Calculated properties

| compound | symmetry | system | theory | result |
|---|---|---|---|---|
| Re₃H | R3̄c | - | a learned potential, on a structure that the potential relaxed and DFT didn't | volume after relaxation with a machine-learning interatomic potential instead of DFT 11.39 Å³/atom; E_f (MLIP energy and geometry, not DFT-relaxed) 0.029 eV/atom; MLIP energy above competing phases (MLIP-relaxed structure, no DFT relaxation) 32 meV atom⁻¹ |
| FeCoBe2 | I4/mmm | (111) surface | r2SCAN meta-GGA | work function 4.53 eV |